Q: What does PET-OMat-S (machine-learned potential) give for ordered Ta0.5Nb0.5Co3 (space group P4/mmm) (SL with (m, n) = (1, 1))?
A: The enthalpy of formation is -0.2 eV/atom.

Q: What does DFT (PBEsol) give for AgAuZnGeTe4 (space group P2) (2 + 2 superlattice)?
A: The enthalpy of formation is -0.1 eV/atom.

Task: estimate the DFT-LDA result for In1 Ti2 (space group Cmcm) (remark: doubtful: it includes the strain energy of another functional's geometry).
Answer: enthalpy of formation -0.2 eV/atom

Task: estimate the r2SCAN meta-GGA result for Cu1 Ti2 Zn3 (space group R-3m).
Answer: enthalpy of formation -0.3 eV/atom

Task: estimate the r2SCAN+SOC result for Sc3Cu2 (space group P-3m1).
Answer: enthalpy of formation -0.1 eV/atom

Task: estimate the RPA@r2SCAN result for Ca1 Na1 Sb1 (space group F-43m).
Answer: enthalpy of formation -0.9 eV/atom

Q: What does SOGGA give for Au1 Ge1 La2 Si1 Zn1 (space group P-6m2) (SL with (m, n) = (1, 1))?
A: The enthalpy of formation is -0.8 eV/atom.

Q: What does MACE-MPA-0 (machine-learned potential) give for Ge1 Ni1 Pd1 Pt2 Si1 (space group P3m1) (SL with (m, n) = (2, 2))?
A: The enthalpy of formation is -0.5 eV/atom.

Task: estimate the r2SCAN meta-GGA result for ordered Ta1.5Nb1.5Te (space group R32) (SL with (m, n) = (1, 1)).
Answer: enthalpy of formation -0.1 eV/atom